DFT results

Calculations on Mn2Te3 (P21/m) with r2SCAN yield a Drude plasma energy ħΩ_p of 2.58 eV, a r.m.s. Fermi speed of 4.09 ×10⁵ m/s, an interconnect figure of merit ρλ of 32.8 ×10⁻¹⁶ Ω m², a smallest intraband plasma frequency of 2.38 eV, a ħω_p (max) of 2.74 eV and a ρλ along the most favorable axis of 29.7 ×10⁻¹⁶ Ω m².

Calculations on PrPt4B (P6/mmm) with r2SCAN yield a Drude plasma energy ħΩ_p of 3.92 eV, a r.m.s. Fermi speed of 6.02 ×10⁵ m/s, an interconnect figure of merit ρλ of 20.9 ×10⁻¹⁶ Ω m², a smallest intraband plasma frequency of 2.63 eV, a ħω_p (max) of 5.67 eV and a ρλ along the most favorable axis of 10.9 ×10⁻¹⁶ Ω m².